DFT results

Crystal & Space group & System & Theory & Nearest N–Cu separation [Å] \\
\hline
Cu & Fm-3m & Zn-N pair (Zn on Cu's site and interstitial N), 108-site supercell, 4.02 Å apart, sharing 1 host neighbour, N beside 6 Cu & DFT (r2SCAN) & 1.91 \\